Simulation summary

1. Si–O bond-breaking reaction of water with Si(OH)₂F-OSiH₃ (a cluster mimicking SiO₂) promoted by H₂PO₄⁻(aq), 3 additional explicit water molecules, 1 M etchant, associative mechanism: LC-ωPBE-D3(BJ)/SMD//B3LYP-D4 (remark: this method missed its lab check) Gibbs free energy of the reactant complex relative to the separated reactants at 25 °C -4.5 kJ/mol, Gibbs free energy change at 25 °C from the separated reactants to transition state 1 (Si-O bond-forming step) 41.9 kJ/mol, G(first intermediate, adduct) − G(separated reactants) at 25 °C 22.6 kJ/mol, Gibbs energy ΔG of the 2nd intermediate (addition complex) relative to the infinitely separated reactants at 25 °C 27.8 kJ/mol, ΔG‡ for Si-O cleavage with H transfer via TS3 measured from the separated reactants at 25 °C 48.7 kJ/mol, Gibbs free energy of the product complex relative to the separated reactants at 25 °C 12.4 kJ/mol
2. gas-phase reaction MgCl → Mg + Cl: CCSD(T)//PBE0-D3(BJ) (remark: not checked against measurements) bond strength as the dissociation enthalpy at T = 298 K 305.6 kJ/mol
3. SiF2 adsorbed on Si-terminated C54-TiSi2(111) precovered with 17.6 Si per nm², 1.36 nm² cell: rev-vdW-DF2 (remark: this method missed its lab check on clean surfaces; the surface itself rearranges; the layer rearranges into a lower form than its reference; the layer has a lower arrangement that the search missed; the search may have missed a lower arrangement of the layer) ΔE_ads (negative for stable adsorption) -2.58 eV, change in adsorbate binding energy from the clean surface (positive = weakened, negative = strengthened) -0.91 eV
4. α-cristobalite SiO2(101) with 4.9 single silanols per nm², etch step F2(g) → F (near the surface, with no covalent bond to it) + F (on the site's own Si), with none of the surface's bonds parted, where F isn't free, but shares its unpaired electron with O, 2.1 Å away (the first reaction of F2 near the Si-O back bond of (*O)3SiF), 1.63 nm² cell: r2SCAN+rVV10 (remark: its electronic state is in doubt) zero-point energy correction to the reaction energy, from separated reactants to product -0.02 eV
5. tetragonal (P42/nmc) ZrO2 with Te on 12.5% of the cation sites, stress-free, one quasi-random Zr28Te4O64 cell: r2SCAN+rVV10 (remark: the tetragonal cell is distorted, and is tetragonal only on average; the cell is held, and may deform if free) average dynamical charge of Te, Born (transverse) 5.29 e, average dynamical charge of Zr, Born (transverse) 5.47 e, average dynamical charge of O, Born (transverse) -2.72 e
6. an isolated pair of neutral Rb and Sr atoms, lowest electronic state found, relative to the separate atoms: scalar-relativistic LDA (remark: not checked against measurements) energy relative to the separated atoms at R = 0.3 Å 8893.2 eV, energy relative to the separated atoms at R = 0.35 Å 5966.2 eV, energy relative to the separated atoms at R = 0.4 Å 4144.7 eV, energy relative to the separated atoms at R = 0.45 Å 3009.8 eV, energy relative to the separated atoms at R = 0.5 Å 2222.0 eV, energy relative to the separated atoms at R = 0.6 Å 1193.9 eV
7. the reaction CoCl2* + H* → CoCl* + HCl* on Co/Si-terminated CoSi(100): r2SCAN+rVV10//rev-vdW-DF2 (remark: this method puts whole depositions too far uphill; the energy of spin polarization is rev-vdW-DF2's; the slab's lower magnetic state isn't used) ΔE_rxn (species adsorbed separately) 1.58 eV
8. 4H-carborundum, Mn atom occupying a Si lattice site (Mn_Si), quasi-cubic Si site, spin moment 3 μB in charge state 0 and 4 μB in charge state -1: DD-r2SCAN (remark: from an extrapolated curve; such barriers missed their lab check, and real ones can be far lower) E_b,n (classical, CC diagram, q = 0 before capture) 1.33 eV, E_b,p (classical, CC diagram, q = -1 before capture) 1.57 eV
9. gaseous N2H4: ωB97X-D3(BJ) net dipole moment 2.04 D
10. Si dangling bond (backed by two N and one O) with Sb in place of the Si near the interface of SiO2 on Si3N4, 0.7 Å into the a-Si₃N₄ from interface 2: DFT-HSE06 (remark: one site in one model; this method missed its lab check) ε(0/-1) − E_VBM, a-Si₃N₄ 3.05 eV
11. amorphous In-Zn oxide (In:Zn = 1:3), O atom (bonded to 1 In and 3 Zn; 3.38 Å from the defect) at an O vacancy (charge 0; the missing O was bonded to 3 In and 1 Zn; nearest metals In at 2.0 Å, In at 2.0 Å, In at 2.7 Å, Zn at 2.7 Å and Zn at 2.9 Å): DFT-r2SCAN (remark: not checked against measurements; a learned potential made the glass; it may ionize in a larger cell; with the core hole its sign may differ) O 1s XPS binding energy shift (initial-state approximation) referenced to the mean of all O sites in the defect-free film -0.33 eV, initial-state O 1s core-level binding energy shift relative to the same atom in the defect-free structure 0.02 eV
12. single W adatom on the Mo(110) surface: DFT-PBEsol (remark: the same calculation in r2SCAN+rVV10 missed its lab check on metal adatoms) adsorption energy relative to the free atom (negative = bound) -7.308 eV
13. Si-O bond cleavage in Si(OH)₃-OH by HF in aqueous solution, 1 further explicit water, etchant at 1 mol/L, associative path: ωB97M-V/C-PCM//B3LYP-D4 (remark: this method missed its lab check) Gibbs free energy of the reactant complex relative to the separated reactants at 25 °C 22.6 kJ/mol, Gibbs activation energy ΔG‡ of TS1 measured from the separate reactants (2 H transfers with formation of the Si-F bond, 25 °C) 86.9 kJ/mol, relative Gibbs energy of the intermediate adduct (25 °C, separated reactants taken as zero) 22.7 kJ/mol, ΔG of TS2 vs. separated reactants (Si–O cleavage, 25 °C) 22.3 kJ/mol, Gibbs free energy of the product complex relative to the separated reactants at 25 °C -8.3 kJ/mol
14. free pair of neutral cobalt and bromine atoms, lowest unrestricted SCF solution located: scalar-relativistic Hartree-Fock (remark: unlike r2SCAN's) number of unpaired electrons (n_α − n_β) at r = 0.4 Å 4, number of unpaired electrons (n_α − n_β) at r = 0.5 Å 4, number of unpaired electrons (n_α − n_β) at r = 1.6 Å 4, number of unpaired electrons (n_α − n_β) at r = 1.8 Å 4, number of unpaired electrons (n_α − n_β) at r = 2 Å 4
15. Ga₂O₃ in the amorphous state, O atom (bonded to 4 Ga; 3.18 Å from the defect) at interstitial H (charge -1; as H on metal; nearest metals Ga at 1.6 Å, Ga at 2.8 Å, Ga at 2.9 Å, Ga at 3.0 Å and Ga at 3.2 Å): LAK on r2SCAN geometries (remark: such values missed their lab check; a learned potential made the glass; usually not the lowest form at this charge) C_Q (e²qQ/h) of ¹⁷O -2.33 MHz
16. *AlHBr₂ → *AlHBr + *Br on the Al/Sc-terminated Al₃Sc(111) facet: rev-vdW-DF2 (remark: this method puts whole depositions too far uphill) ΔE_rxn (species adsorbed separately) -0.27 eV
17. the reaction SiF2CH3* → CH3* + SiF2* on Si-terminated hexagonal MoSi2(10-11): harmonic transition-state theory on r2SCAN+rVV10//rev-vdW-DF2 (remark: the same calculation in rev-vdW-DF2 missed its lab check on barriers) log10(k_f/s⁻¹) at 200 °C 7.2, log10(k_f/s⁻¹) at 300 °C 8.0, log10(k_f/s⁻¹) at 400 °C 8.6, log10 of the reverse rate constant in s⁻¹ at 300 °C, per site at unit coverages 4.3
18. Ce substituting for Hf at the 180° domain wall on (010) in ferroelectric orthorhombic (Pca2_1) HfO₂, tetragonal motif maintained across the boundary, polar layers not offset, defect with charge 0 at (0, 0, 0) in the paraelectric parent cell, 53 Å² of boundary per defect: r2SCAN+rVV10 shortest Ce bond length at the most stable site at the domain wall 2.13 Å, Ce Bader charge at the energetically favored wall site 2.42 e, distance from Ce to its nearest bonded neighbour in the preferred domain 2.12 Å, Bader partial charge of the cerium atom in its preferred domain 2.41 e
19. anion dissociation (ZrHCl₃⁻ → ZrHCl₂ + Cl⁻, gas phase): ωB97M-V//ωB97X-D3(BJ) (remark: not checked against measurements) 0 K dissociation energy 3.01 eV
20. indium gallium zinc oxide (InGaZnO₄) in No. 10, P atom occupying an O lattice site (P_O), row-ordered Ga/Zn, q = +2, S = 1/2, O site coordinated by 2 Ga and 2 Zn (mean distance 2.03 Å), approximately C1 symmetry: r2SCAN on HSE06 geometries (remark: this charge is never the stable one) combined contribution of all gallium atoms to the net spin magnetisation 0.04 electrons, combined contribution of all indium atoms to the net spin magnetisation 0.01 electrons, combined contribution of all oxygen atoms to the net spin magnetisation 0.36 electrons, combined contribution of all phosphorus atoms to the net spin magnetisation 0.47 electrons, combined contribution of all zinc atoms to the net spin magnetisation 0.12 electrons
21. amorphous In2O3, O atom (bonded to 4 In; 3.57 Å from the defect) at an O vacancy holding one H (charge +1; as H on metal; the missing O was bonded to 4 In; nearest metals In at 2.2 Å, In at 2.2 Å, In at 2.4 Å, In at 2.6 Å and In at 3.6 Å): HSE06 on r2SCAN geometries (remark: such values missed their lab check; a learned potential made the glass; includes a lasting rearrangement of the glass) C_Q (e²qQ/h) of ¹⁷O -2.90 MHz
22. gas-phase dissociation SnMe2Et → SnMeEt + CH3: r2SCAN-D4//ωB97X-D3(BJ) (remark: not checked against measurements) bond dissociation energy D_0 1.62 eV
23. wurtzite gallium mononitride in No. 186, Ir at an interstitial site (Irᵢ), charge +1, atom: N with 1 Ir at 1.81 Å and 2 Ga at 1.87 to 1.94 Å, 1.8 Å from the defect: PBEsol ΔSCF on r2SCAN geometries (remark: such values missed their lab check; less sure, as charge may have moved towards the hole) E_B(N 1s) − E_B(N 1s, perfect crystal) 0.44 eV
24. reaction IrClBr⁺(g) → IrBr⁺(g) + Cl(g): ωB97M-V//ωB97X-D3(BJ) (remark: not checked against measurements; a ground state's spin is unsure) 0 K dissociation energy 2.87 eV